single gas-phase pair of neutral P and Bi atoms, collision treated classically, repulsive wall only, lowest state found, as a function of relative translational energy; scalar-relativistic Hartree-Fock (remark: not checked against measurements); diffusion cross-section Q⁽¹⁾ at E = 100 eV 4.60 Å²; diffusion cross-section Q⁽¹⁾ at E = 300 eV 2.77 Å²; diffusion cross-section Q⁽¹⁾ at E = 1000 eV 1.47 Å²; diffusion cross-section Q⁽¹⁾ at E = 3000 eV 0.737 Å²
single gas-phase pair of neutral Cr and Sr atoms, collision treated classically, repulsive wall only, lowest state found, as a function of relative translational energy; scalar-relativistic ωB97M-V (remark: not checked against measurements); diffusion cross-section Q⁽¹⁾ at E = 100 eV 3.92 Å²; diffusion cross-section Q⁽¹⁾ at E = 300 eV 2.43 Å²; diffusion cross-section Q⁽¹⁾ at E = 1000 eV 1.31 Å²; diffusion cross-section Q⁽¹⁾ at E = 3000 eV 0.651 Å²
single gas-phase pair of neutral Y and Rh atoms, collision treated classically, repulsive wall only, lowest state found, as a function of relative translational energy; scalar-relativistic ωB97M-V (remark: not checked against measurements); diffusion cross-section Q⁽¹⁾ at E = 100 eV 4.45 Å²; diffusion cross-section Q⁽¹⁾ at E = 300 eV 2.99 Å²; diffusion cross-section Q⁽¹⁾ at E = 1000 eV 1.74 Å²; diffusion cross-section Q⁽¹⁾ at E = 3000 eV 0.915 Å²
single gas-phase pair of neutral Al and Os atoms, collision treated classically, repulsive wall only, lowest state found, as a function of relative translational energy; scalar-relativistic PBE0 (remark: not checked against measurements); diffusion cross-section Q⁽¹⁾ at E = 100 eV 3.84 Å²; diffusion cross-section Q⁽¹⁾ at E = 300 eV 2.36 Å²; diffusion cross-section Q⁽¹⁾ at E = 1000 eV 1.23 Å²; diffusion cross-section Q⁽¹⁾ at E = 3000 eV 0.622 Å²
single gas-phase pair of neutral Ne and Bi atoms, collision treated classically, repulsive wall only, lowest state found, as a function of relative translational energy; scalar-relativistic CCSD(T) (remark: not checked against measurements); diffusion cross-section Q⁽¹⁾ at E = 100 eV 3.81 Å²; diffusion cross-section Q⁽¹⁾ at E = 300 eV 2.32 Å²; diffusion cross-section Q⁽¹⁾ at E = 1000 eV 1.18 Å²; diffusion cross-section Q⁽¹⁾ at E = 3000 eV 0.579 Å²
single gas-phase pair of neutral Na and Ir atoms, collision treated classically, repulsive wall only, lowest state found, as a function of relative translational energy; scalar-relativistic MP2 (remark: not checked against measurements); diffusion cross-section Q⁽¹⁾ at E = 100 eV 3.60 Å²; diffusion cross-section Q⁽¹⁾ at E = 300 eV 2.20 Å²; diffusion cross-section Q⁽¹⁾ at E = 1000 eV 1.13 Å²
an isolated pair of neutral Lu and Pt atoms, lowest electronic state found, classical scattering by the repulsive part of the potential, by centre-of-mass energy; scalar-relativistic MP2 (remark: not checked against measurements; far from CCSD(T), as second order isn't enough); diffusion cross-section Q⁽¹⁾ at E = 100 eV 5.09 Å²; diffusion cross-section Q⁽¹⁾ at E = 300 eV 3.49 Å²
single gas-phase pair of neutral S and Pd atoms, collision treated classically, repulsive wall only, lowest state found, as a function of relative translational energy; scalar-relativistic LDA (remark: not checked against measurements); diffusion cross-section Q⁽¹⁾ at E = 100 eV 3.61 Å²; diffusion cross-section Q⁽¹⁾ at E = 300 eV 2.31 Å²; diffusion cross-section Q⁽¹⁾ at E = 1000 eV 1.22 Å²; diffusion cross-section Q⁽¹⁾ at E = 3000 eV 0.594 Å²
single gas-phase pair of neutral N and Tl atoms, collision treated classically, repulsive wall only, lowest state found, as a function of relative translational energy; scalar-relativistic MP2 (remark: not checked against measurements); diffusion cross-section Q⁽¹⁾ at E = 100 eV 3.05 Å²; diffusion cross-section Q⁽¹⁾ at E = 300 eV 1.84 Å²; diffusion cross-section Q⁽¹⁾ at E = 1000 eV 0.942 Å²; diffusion cross-section Q⁽¹⁾ at E = 3000 eV 0.447 Å²
single gas-phase pair of neutral O and Ta atoms, collision treated classically, repulsive wall only, lowest state found, as a function of relative translational energy; scalar-relativistic Hartree-Fock (remark: not checked against measurements); diffusion cross-section Q⁽¹⁾ at E = 100 eV 2.74 Å²; diffusion cross-section Q⁽¹⁾ at E = 300 eV 1.72 Å²; diffusion cross-section Q⁽¹⁾ at E = 1000 eV 0.910 Å²; diffusion cross-section Q⁽¹⁾ at E = 3000 eV 0.442 Å²
single gas-phase pair of neutral Sc and Tl atoms, collision treated classically, repulsive wall only, lowest state found, as a function of relative translational energy; scalar-relativistic LDA (remark: not checked against measurements); diffusion cross-section Q⁽¹⁾ at E = 100 eV 4.78 Å²; diffusion cross-section Q⁽¹⁾ at E = 300 eV 2.92 Å²; diffusion cross-section Q⁽¹⁾ at E = 1000 eV 1.60 Å²; diffusion cross-section Q⁽¹⁾ at E = 3000 eV 0.844 Å²
single gas-phase pair of neutral Ni and Mo atoms, collision treated classically, repulsive wall only, lowest state found, as a function of relative translational energy; scalar-relativistic PBE0 (remark: not checked against measurements); diffusion cross-section Q⁽¹⁾ at E = 100 eV 3.70 Å²; diffusion cross-section Q⁽¹⁾ at E = 300 eV 2.38 Å²; diffusion cross-section Q⁽¹⁾ at E = 1000 eV 1.37 Å²; diffusion cross-section Q⁽¹⁾ at E = 3000 eV 0.736 Å²
single gas-phase pair of neutral Mg and Bi atoms, collision treated classically, repulsive wall only, lowest state found, as a function of relative translational energy; scalar-relativistic LDA (remark: not checked against measurements); diffusion cross-section Q⁽¹⁾ at E = 100 eV 4.12 Å²; diffusion cross-section Q⁽¹⁾ at E = 300 eV 2.51 Å²; diffusion cross-section Q⁽¹⁾ at E = 1000 eV 1.29 Å²; diffusion cross-section Q⁽¹⁾ at E = 3000 eV 0.642 Å²
single gas-phase pair of neutral Tc and I atoms, collision treated classically, repulsive wall only, lowest state found, as a function of relative translational energy; scalar-relativistic MP2 (remark: not checked against measurements); diffusion cross-section Q⁽¹⁾ at E = 100 eV 5.51 Å²; diffusion cross-section Q⁽¹⁾ at E = 300 eV 3.54 Å²; diffusion cross-section Q⁽¹⁾ at E = 1000 eV 1.95 Å²; diffusion cross-section Q⁽¹⁾ at E = 3000 eV 1.06 Å²
an isolated pair of neutral He and Zr atoms, lowest electronic state found, classical scattering by the repulsive part of the potential, by centre-of-mass energy; scalar-relativistic ωB97M-V (remark: not checked against measurements); diffusion cross-section Q⁽¹⁾ at E = 100 eV 1.64 Å²; diffusion cross-section Q⁽¹⁾ at E = 300 eV 0.814 Å²; diffusion cross-section Q⁽¹⁾ at E = 1000 eV 0.314 Å²; diffusion cross-section Q⁽¹⁾ at E = 3000 eV 0.108 Å²
single gas-phase pair of neutral Cl and Re atoms, collision treated classically, repulsive wall only, lowest state found, as a function of relative translational energy; scalar-relativistic ωB97M-V (remark: not checked against measurements); diffusion cross-section Q⁽¹⁾ at E = 100 eV 4.11 Å²; diffusion cross-section Q⁽¹⁾ at E = 300 eV 2.58 Å²; diffusion cross-section Q⁽¹⁾ at E = 1000 eV 1.38 Å²; diffusion cross-section Q⁽¹⁾ at E = 3000 eV 0.712 Å²
single gas-phase pair of neutral P and Sn atoms, collision treated classically, repulsive wall only, lowest state found, as a function of relative translational energy; scalar-relativistic LDA (remark: not checked against measurements); diffusion cross-section Q⁽¹⁾ at E = 100 eV 3.95 Å²; diffusion cross-section Q⁽¹⁾ at E = 300 eV 2.40 Å²; diffusion cross-section Q⁽¹⁾ at E = 1000 eV 1.26 Å²; diffusion cross-section Q⁽¹⁾ at E = 3000 eV 0.605 Å²
single gas-phase pair of neutral Ru and Au atoms, collision treated classically, repulsive wall only, lowest state found, as a function of relative translational energy; scalar-relativistic CCSD(T) (remark: not checked against measurements); diffusion cross-section Q⁽¹⁾ at E = 100 eV 5.23 Å²
single gas-phase pair of neutral Mn and Nb atoms, collision treated classically, repulsive wall only, lowest state found, as a function of relative translational energy; scalar-relativistic CCSD(T) (remark: not checked against measurements; less sure, as one determinant describes the pair poorly); diffusion cross-section Q⁽¹⁾ at E = 100 eV 3.49 Å²; diffusion cross-section Q⁽¹⁾ at E = 300 eV 2.31 Å²; diffusion cross-section Q⁽¹⁾ at E = 1000 eV 1.34 Å²; diffusion cross-section Q⁽¹⁾ at E = 3000 eV 0.696 Å²
an isolated pair of neutral As and Nb atoms, lowest electronic state found, classical scattering by the repulsive part of the potential, by centre-of-mass energy; scalar-relativistic Hartree-Fock (remark: not checked against measurements); diffusion cross-section Q⁽¹⁾ at E = 100 eV 4.60 Å²; diffusion cross-section Q⁽¹⁾ at E = 300 eV 2.82 Å²; diffusion cross-section Q⁽¹⁾ at E = 1000 eV 1.49 Å²; diffusion cross-section Q⁽¹⁾ at E = 3000 eV 0.798 Å²
an isolated pair of neutral Rh and Sb atoms, lowest electronic state found, classical scattering by the repulsive part of the potential, by centre-of-mass energy; scalar-relativistic r²SCAN (remark: not checked against measurements); diffusion cross-section Q⁽¹⁾ at E = 100 eV 5.31 Å²; diffusion cross-section Q⁽¹⁾ at E = 300 eV 3.47 Å²; diffusion cross-section Q⁽¹⁾ at E = 1000 eV 1.94 Å²; diffusion cross-section Q⁽¹⁾ at E = 3000 eV 1.06 Å²
single gas-phase pair of neutral Zn and Sn atoms, collision treated classically, repulsive wall only, lowest state found, as a function of relative translational energy; scalar-relativistic CCSD(T) (remark: not checked against measurements); diffusion cross-section Q⁽¹⁾ at E = 100 eV 4.44 Å²; diffusion cross-section Q⁽¹⁾ at E = 300 eV 2.86 Å²
single gas-phase pair of neutral Pd and Ba atoms, collision treated classically, repulsive wall only, lowest state found, as a function of relative translational energy; scalar-relativistic CCSD(T) (remark: not checked against measurements; less sure, as one determinant describes the pair poorly); diffusion cross-section Q⁽¹⁾ at E = 1000 eV 2.04 Å²
single gas-phase pair of neutral Si and La atoms, collision treated classically, repulsive wall only, lowest state found, as a function of relative translational energy; scalar-relativistic ωB97M-V (remark: not checked against measurements); diffusion cross-section Q⁽¹⁾ at E = 100 eV 4.55 Å²; diffusion cross-section Q⁽¹⁾ at E = 300 eV 2.61 Å²; diffusion cross-section Q⁽¹⁾ at E = 1000 eV 1.28 Å²; diffusion cross-section Q⁽¹⁾ at E = 3000 eV 0.608 Å²
single gas-phase pair of neutral Na and V atoms, collision treated classically, repulsive wall only, lowest state found, as a function of relative translational energy; scalar-relativistic r²SCAN (remark: not checked against measurements); diffusion cross-section Q⁽¹⁾ at E = 100 eV 2.85 Å²; diffusion cross-section Q⁽¹⁾ at E = 300 eV 1.50 Å²; diffusion cross-section Q⁽¹⁾ at E = 1000 eV 0.690 Å²; diffusion cross-section Q⁽¹⁾ at E = 3000 eV 0.306 Å²
single gas-phase pair of neutral H and La atoms, collision treated classically, repulsive wall only, lowest state found, as a function of relative translational energy; scalar-relativistic r²SCAN (remark: not checked against measurements); diffusion cross-section Q⁽¹⁾ at E = 100 eV 1.35 Å²; diffusion cross-section Q⁽¹⁾ at E = 300 eV 0.617 Å²; diffusion cross-section Q⁽¹⁾ at E = 1000 eV 0.224 Å²; diffusion cross-section Q⁽¹⁾ at E = 3000 eV 0.0738 Å²
single gas-phase pair of neutral Rb and Tl atoms, collision treated classically, repulsive wall only, lowest state found, as a function of relative translational energy; scalar-relativistic LDA (remark: not checked against measurements); diffusion cross-section Q⁽¹⁾ at E = 100 eV 5.51 Å²; diffusion cross-section Q⁽¹⁾ at E = 300 eV 3.48 Å²; diffusion cross-section Q⁽¹⁾ at E = 1000 eV 1.99 Å²; diffusion cross-section Q⁽¹⁾ at E = 3000 eV 1.09 Å²
single gas-phase pair of neutral Si and Te atoms, collision treated classically, repulsive wall only, lowest state found, as a function of relative translational energy; scalar-relativistic r²SCAN (remark: not checked against measurements); diffusion cross-section Q⁽¹⁾ at E = 100 eV 4.16 Å²; diffusion cross-section Q⁽¹⁾ at E = 300 eV 2.45 Å²; diffusion cross-section Q⁽¹⁾ at E = 1000 eV 1.26 Å²; diffusion cross-section Q⁽¹⁾ at E = 3000 eV 0.597 Å²
single gas-phase pair of neutral Cu and Hf atoms, collision treated classically, repulsive wall only, lowest state found, as a function of relative translational energy; scalar-relativistic r²SCAN (remark: not checked against measurements); diffusion cross-section Q⁽¹⁾ at E = 100 eV 4.09 Å²; diffusion cross-section Q⁽¹⁾ at E = 300 eV 2.67 Å²; diffusion cross-section Q⁽¹⁾ at E = 1000 eV 1.56 Å²; diffusion cross-section Q⁽¹⁾ at E = 3000 eV 0.881 Å²
single gas-phase pair of neutral Mn and W atoms, collision treated classically, repulsive wall only, lowest state found, as a function of relative translational energy; scalar-relativistic ωB97M-V (remark: not checked against measurements); diffusion cross-section Q⁽¹⁾ at E = 100 eV 3.81 Å²; diffusion cross-section Q⁽¹⁾ at E = 300 eV 2.56 Å²; diffusion cross-section Q⁽¹⁾ at E = 1000 eV 1.52 Å²; diffusion cross-section Q⁽¹⁾ at E = 3000 eV 0.840 Å²
single gas-phase pair of neutral B and Lu atoms, collision treated classically, repulsive wall only, lowest state found, as a function of relative translational energy; scalar-relativistic MP2 (remark: not checked against measurements); diffusion cross-section Q⁽¹⁾ at E = 100 eV 2.46 Å²; diffusion cross-section Q⁽¹⁾ at E = 300 eV 1.44 Å²; diffusion cross-section Q⁽¹⁾ at E = 1000 eV 0.690 Å²; diffusion cross-section Q⁽¹⁾ at E = 3000 eV 0.315 Å²
Y–Y pair (neutral atoms, isolated), collision treated classically, repulsive wall only, lowest state found, as a function of relative translational energy; scalar-relativistic r²SCAN (remark: not checked against measurements); diffusion cross-section Q⁽¹⁾ at E = 100 eV 5.02 Å²; diffusion cross-section Q⁽¹⁾ at E = 300 eV 3.12 Å²; diffusion cross-section Q⁽¹⁾ at E = 1000 eV 1.64 Å²; diffusion cross-section Q⁽¹⁾ at E = 3000 eV 0.849 Å²